We ran PBEsol on tetragonal Mn$_5$Pt$_2$PdNi$_2$ in P4/mmm, no. 123 and found that its formation energy is -0.1 eV/atom. When CoGe2 in P42/mnm is calculated with r2SCAN, the formation energy is 0.1 eV/atom. We ran r2SCAN on Ba4Zn6TlSiSn8 in I-42m and found that its formation energy is -0.4 eV/atom. When Mg2PbSnTe4 in P2/m is calculated with PET-OMat-S (machine-learned potential), the formation energy is -0.6 eV/atom.